Calculated properties

With PBEsol, from the optical spectrum, we obtain for Mg5Hg3Sb (space group P63/mcm) (wavelength: 300, thickness: 10) an intraband plasma energy ħω_p of 4.89 eV.

Calculations on NaMgPdH6 (space group No. 216) with r2SCAN meta-GGA yield a volume of 8.7 Å^3/atom.